The (110) face of NaBH$_{3}$ [P-1, triclinic] (thickness t = 11.2 Å) was studied in HSE06 hybrid DFT, where its calculated band-gap energy equals 5.14 eV.
A two-dimensional crystal of RhTeBr [P3m1, trigonal] (1 ML) was studied in GW (G0W0@r2SCAN), where its calculated band-gap energy equals 2.76 eV.
The (110) face of Cs$_{2}$RbAsF$_{6}$ [Fm-3m, cubic] (thickness t = 10.0 Å) was studied in HISS+SOC, where its calculated band-gap energy equals 5.15 eV.
Within HISS, the (110) face of SrZrPt$_{2}$ [P4/mmm, tetragonal] (thickness t = 4.8 Å) is found to have a calculated band-gap energy of 0.00 eV.
Within HISS, the (10-10) face of La$_{2}$Rh$_{3}$Ge [P6$_{3}$/mmc, hexagonal] (thickness t = 4.9 Å) is found to have a calculated band-gap energy of 0.00 eV.
Sc$_{5}$GeTe$_{4}$ [I4/m, tetragonal] was studied in HSE03, where its calculated band-gap energy equals 0.00 eV.
Fe$_{2}$Pd$_{8}$Pt [C2/m, monoclinic] was studied in DFT (PBEsol), where its calculated band-gap energy equals 0.00 eV.
The (100) face of Ir$_{2}$PdSi$_{2}$ [P4/mbm, tetragonal] (thickness t = 7.0 Å) was studied in HSE06 hybrid DFT, where its calculated band-gap energy equals 0.00 eV.
Mn$_{8}$CN [Fm-3m, cubic] was studied in PBEsol+DMFT, where its calculated band-gap energy equals 0.00 eV.
Y$_{8}$C$_{3}$N [R-3m, rhombohedral] was studied in DFT (PBEsol), where its calculated band-gap energy equals 0.00 eV.
The (100) surface of NaZnAsO4 [I-4] (10.2 Å film) was studied in HSE06 hybrid DFT, where its calculated band-gap energy equals 4.43 eV.
A slab cut parallel to the (001) plane of Sc$_{3}$GeS$_{2}$ (~11 Å slab cut parallel to the {110} planes of the cubic parent structure) was studied in HSE06 hybrid DFT, where its calculated band-gap energy equals 0.00 eV.